First-principles data

Zn2HgCdTeSe3 (Pm) | PET-MAD-S 1.6 (machine-learned potential) | ΔHf: -0.59 eV/atom
(100)-oriented SnPb2SSe2 surface (Imm2), film 6.3 angstroms in thickness | GGA-PBEsol | VBM depth below vacuum: 4.44 eV